La-doped antipolar o-Hf0.5Zr0.5O2 (Pbca), La on 6.25% of cation sites, 1.56% compensating and 3.12% uncompensated V_O as fractions of O sites, fully relaxed, single Hf15Zr15La2O61 SQS by DFT-PBEsol (remark: not checked against measurements) -> smallest of the three pseudocubic lattice parameters 5.022 Å, middle pseudocubic lattice parameter 5.087 Å, longest pseudocubic lattice parameter 5.256 Å
tetragonal P42/nmc HfO2 containing 12.5 La atoms per 100 cation sites and 3.12 compensating vacancies per 100 O sites (dopants successively filling adjacent cation sheets normal to the polar phase's [010] direction), supercell of Hf28La4O62, σij = 0 for all components by r2SCAN+rVV10 (remark: not checked against measurements; the tetragonal cell is distorted, and is tetragonal only on average) -> smallest of the three pseudocubic lattice parameters 5.131 Å, middle pseudocubic lattice parameter 5.155 Å, longest pseudocubic lattice parameter 5.162 Å
antipolar orthorhombic (Pbca) HfO2 with Sc on 3.12% of the cation sites and V on 3.12% of the cation sites, stress-free, one quasi-random Hf30ScVO64 cell by r2SCAN+rVV10 (remark: not checked against measurements) -> smallest of the three pseudocubic lattice parameters 4.978 Å, middle pseudocubic lattice parameter 5.039 Å, longest pseudocubic lattice parameter 5.208 Å
monoclinic P21/c Hf0.75Zr0.25O2 with 6.25% cation-site Al doping and 1.56% of O sites vacant for charge compensation, fully relaxed, single Hf23Zr7Al2O63 SQS by DFT-r2SCAN (remark: not checked against measurements) -> smallest of the three pseudocubic lattice parameters 5.121 Å, middle pseudocubic lattice parameter 5.148 Å, longest pseudocubic lattice parameter 5.306 Å
tetragonal P42/nmc ZrO2 with Pr substituting 18.8% of the cation sites and charge-compensating vacancies on 4.69% of the O sites, fully relaxed, single Zr26Pr6O61 SQS by DFT-r2SCAN (remark: not checked against measurements; the tetragonal cell is distorted, and is tetragonal only on average; nearer to cubic than to tetragonal) -> smallest of the three pseudocubic lattice parameters 5.198 Å, middle pseudocubic lattice parameter 5.208 Å, longest pseudocubic lattice parameter 5.226 Å
(La, V)-codoped t-Hf0.5Zr0.5O2 (P42/nmc) with dopants on 9.38% and 9.38% of cation sites, respectively, fully relaxed, single Hf13Zr13La3V3O64 SQS by DFT-PBEsol (remark: not checked against measurements; the tetragonal cell is distorted, and is tetragonal only on average) -> smallest of the three pseudocubic lattice parameters 5.112 Å, middle pseudocubic lattice parameter 5.146 Å, longest pseudocubic lattice parameter 5.199 Å
polar orthorhombic (Pca21) ZrO2 with Sc on 12.5% of the cation sites and compensating vacancies on 3.12% of the O sites, clamped to the polar phase's (001) plane at -2% biaxial strain, in its own lowest orientation, one quasi-random Zr28Sc4O62 cell by DFT-PBEsol (remark: not checked against measurements) -> smallest of the three pseudocubic lattice parameters 4.952 Å, middle pseudocubic lattice parameter 5.114 Å, longest pseudocubic lattice parameter 5.258 Å
ZrO2:Ga (Pca2₁, 6.25% cation-site substitution, 1.56% of O sites vacant for charge balance), epitaxially strained to the (001) plane of the polar phase at +2% biaxial strain, in its own lowest-energy orientation, single Zr30Ga2O63 SQS by DFT-r2SCAN (remark: not checked against measurements) -> smallest of the three pseudocubic lattice parameters 5.007 Å, middle pseudocubic lattice parameter 5.163 Å, longest pseudocubic lattice parameter 5.386 Å
HfO2:Gd (Pca2₁, 12.5% cation-site substitution, 3.12% of O sites vacant for charge balance), epitaxially strained to the (111) plane of the polar phase at +2% biaxial strain, in its own lowest-energy orientation, single Hf28Gd4O62 SQS by DFT (LDA) (remark: not checked against measurements) -> smallest of the three pseudocubic lattice parameters 5.068 Å, middle pseudocubic lattice parameter 5.097 Å, longest pseudocubic lattice parameter 5.223 Å
carbon-substituted HfO2 in the antipolar orthorhombic Pbca structure (3.12% of anion sites substituted, compensating vacancies on 3.12% of oxygen sites), supercell of Hf32C2O60, σij = 0 for all components by DFT-PBEsol (remark: not checked against measurements) -> smallest of the three pseudocubic lattice parameters 5.020 Å, middle pseudocubic lattice parameter 5.069 Å, longest pseudocubic lattice parameter 5.196 Å
antipolar orthorhombic (Pbca) ZrO2 with Al on 6.25% of the cation sites, Si on 3.12% of the cation sites and compensating vacancies on 1.56% of the O sites, stress-free, one quasi-random Zr29Al2SiO63 cell by r2SCAN+rVV10 (remark: not checked against measurements) -> smallest of the three pseudocubic lattice parameters 5.028 Å, middle pseudocubic lattice parameter 5.067 Å, longest pseudocubic lattice parameter 5.199 Å
antipolar o-Hf0.5Zr0.5O2 (Pbca), epitaxially strained to the (101) plane of the polar phase at -1% biaxial strain, in its own lowest-energy orientation, single Hf16Zr16O64 SQS by DFT (LDA) (remark: not checked against measurements) -> smallest of the three pseudocubic lattice parameters 4.947 Å, middle pseudocubic lattice parameter 5.005 Å, longest pseudocubic lattice parameter 5.186 Å
antipolar orthorhombic ZrO2 (space group Pbca) doped with Al on 6.25% of cation sites and compensating vacancies on 1.56% of O sites, dopants filling successive adjacent cation planes stacked along the polar-phase b axis, supercell of Zr30Al2O63, σij = 0 for all components by DFT-PBEsol (remark: not checked against measurements) -> smallest of the three pseudocubic lattice parameters 5.010 Å, middle pseudocubic lattice parameter 5.057 Å, longest pseudocubic lattice parameter 5.222 Å
monoclinic (P21/c) Hf0.5Zr0.5O2 with Y on 6.25% of the cation sites and Cl on 3.12% of the anion sites, stress-free, one quasi-random Hf15Zr15Y2O62Cl2 cell by DFT-r2SCAN (remark: not checked against measurements) -> smallest of the three pseudocubic lattice parameters 5.163 Å, middle pseudocubic lattice parameter 5.279 Å, longest pseudocubic lattice parameter 5.294 Å
monoclinic (P21/c) Hf0.5Zr0.5O2 with Pr on 6.25% of the cation sites and compensating vacancies on 1.56% of the O sites, stress-free, one quasi-random Hf15Zr15Pr2O63 cell by DFT-PBEsol (remark: not checked against measurements) -> smallest of the three pseudocubic lattice parameters 5.148 Å, middle pseudocubic lattice parameter 5.221 Å, longest pseudocubic lattice parameter 5.312 Å
substoichiometric antipolar Pbca HfO2 missing 3.12% of its oxygen atoms, with the vacancies uncompensated, clamping: polar-phase (111) plane at 0% biaxial strain, orientation: lowest in energy for this phase, cell: Hf32O62 by DFT-PBEsol (remark: not checked against measurements) -> smallest of the three pseudocubic lattice parameters 4.999 Å, middle pseudocubic lattice parameter 5.025 Å, longest pseudocubic lattice parameter 5.222 Å